the neutral complex [Sn(C6H6O7)(H2O)] in water (distorted seesaw, singlet, ligand bound by 1 alcohol OH and 2 carboxyl O, protonated at carboxyl O and coordinated alcohol O; ligand, in any protonation state: citrate) was studied in ωB97M-V/SMD//B3LYP-D4 with no outer waters, where its lowest Wiberg bond order from Sn to the ligand's carboxyl O equals 0.42, its highest Wiberg bond order from Sn to the ligand's carboxyl O equals 0.45, its Wiberg bond order from Sn to the ligand's alcohol OH equals 0.26 and its Wiberg bond order from Sn to water equals 0.24.